Simulation summary

r²SCAN run on Ba2SrSn2Sb4 (C2/m), Si substituting for Sb (7-fold site), 1 in 16 finished: substitutional energy = 0.78 eV